Calculated properties

K2CuP (space group Cmcm, orthorhombic), substitutional Ni impurity at the Cu site (Ni_Cu), 1 in every 8 substituted | WC (remark: doubtful: it includes the strain energy of another functional's geometry) | substitution energy E_sub 0.76 eV
Ir2Rh (space group P4/mmm) | HSE | calculated VBM–CBM gap 0.00 eV